| crystal | space group | system | method | remark | formation energy [eV/atom] | experiment |
|---|---|---|---|---|---|---|
| CdSiN₂ | I-42d | - | PET-OMAD-S (machine-learned potential) | - | -0.7 | - |
| LuYGe₂ | Pmma | (1,1) superlattice | HSE06 | - | -0.9 | - |
| SrCaGe2N2 | P21/m | 2 + 2 superlattice | PBEsol | - | -0.7 | - |
| CaSi2 | I41/amd | - | PBEsol | - | -0.4 | CaSi2 (R-3m): formation enthalpy = -151 kJ/mol |
| FeZr₆Se₂ | P-62m | - | MACE-MPA-0 (machine-learned potential) | - | -0.7 | - |
| CdMgAt₄ | I-4 | (3,3) superlattice | PET-MAD-S 1.6 (machine-learned potential) | doubtful: it relaxed to a cell whose proportions differ from the given one's by over 8% | -0.9 | - |
| WMoSiGe₃ | Amm2 | (1,1) superlattice | PBEsol | - | -0.2 | - |
| Cu5Al | P-62m | - | MACE-MPA-0 (machine-learned potential) | - | -0.1 | - |
| L12 MnNi3 | Pm-3m | - | r2SCAN+rVV10 | - | -0.2 | - |
| RhIrGe₂ | P2₁/c | (2,2) superlattice | PBEsol | - | -0.5 | - |
| Rb₆TeSe₅ | P31m | - | PET-OMat-S+D3(BJ) (machine-learned potential) | - | -0.9 | - |
| Nb₂HfN | P4/nmm | - | r2SCAN+SOC | doubtful: it includes the strain energy of another functional's geometry | -0.9 | - |
| La2MnRh2 | Immm | - | PBEsol | - | -0.4 | - |
| Al2PSb | R-3m | - | r2SCAN | - | -0.1 | - |
| Ga₂Pt₄VZr | P-6m2 | (1,1) superlattice | mBEEF | doubtful: it includes the strain energy of another functional's geometry | -0.9 | - |
| NbMoWAl | P4/mmm | 1 + 1 superlattice | mBEEF | doubtful: it includes the strain energy of another functional's geometry | 0.0 | - |
| TaN | P6₃/mmc | - | PBEsol | - | -1.2 | TaN (phase not stated): formation enthalpy = -252.4 kJ/mol, or -1.308 eV/atom (298 K) |
| PtAgB | P-3m1 | (4,4) superlattice | AM05 | doubtful: it includes the strain energy of another functional's geometry | 0.3 | - |
| NiCoW₂ | I4/mmm | - | LDA | - | 0.0 | - |
| CsCl-type InRh | Pm-3m | - | LDA | - | -0.4 | - |
| CaPdAlGe | R3m | - | PBEsol | - | -0.6 | - |
| paramontroseite VO2 | Pnma | - | r2SCAN | - | -2.6 | VO2 (α): formation enthalpy = -713.7 kJ/mol (298 K) |
| MoNbAs₂ | Imm2 | (1,1) superlattice | r2SCAN | - | -0.5 | - |
| CrCoGe | P63/mmc | - | PET-OMat-S (machine-learned potential) | - | -0.1 | - |